* diamond cubic Si in No. 227, niobium interstitial, charge +2, spin 3/2, about Td symmetry, nucleus: Si with 4 Si at 2.35 to 2.36 Å, 5.96 Å from the atom with the most spin, mean of 12 alike: HSE06 hybrid DFT (remark: sensitive to the k-mesh) local spin population from Voronoi analysis 0.007 electrons, Ns↑ − Ns↓ in the atom's PAW sphere 0.001 electrons, net p-electron spin within the atom's projector augmented-wave sphere 0.003 electrons
* 4H-SiC, carbon self-interstitial complexed with the carbon self-interstitial, 4H polytype, charge +1, spin 1/2, about Cs symmetry, nucleus: C with 4 Si at 1.80 to 1.90 Å, 2.8 Å from the atom with the most spin, mean of 2 alike: r2SCAN on HSE06 geometries local spin population from Voronoi analysis 0.064 electrons
* monoclinic HfO2 in No. 14, nitrogen interstitial complexed with the nitrogen interstitial, charge +1, spin 1/2, about C1 symmetry, nucleus: Hf with 7 O at 2.04 to 2.52 Å and 2 N at 2.12 to 2.64 Å, 2.12 Å from the atom with the most spin: r2SCAN on HSE06 geometries (remark: this charge is never the stable one) local spin population from Voronoi analysis 0.013 electrons
* β-Si3N4, antisite silicon on the nitrogen sublattice complexed with the hydrogen interstitial, charge +1, spin 1/2, on the N site with 3 Si at a mean 1.74 Å, about Cs symmetry, nucleus: Si with 4 N at 1.68 to 1.97 Å and 1 Si at 2.36 Å, 2.36 Å from the atom with the most spin: r2SCAN on HSE06 geometries (remark: this charge is never the stable one) local spin population from Voronoi analysis 0.124 electrons
* α-quartz SiO2 in No. 154, carbon dopant on an oxygen site complexed with the copper interstitial, charge 0, spin 1/2, about C1 symmetry, nucleus: Si with 3 O at 1.63 to 1.65 Å and 1 C at 1.76 Å, 1.76 Å from the atom with the most spin, mean of 2 alike: r2SCAN on HSE06 geometries local spin population from Voronoi analysis 0.022 electrons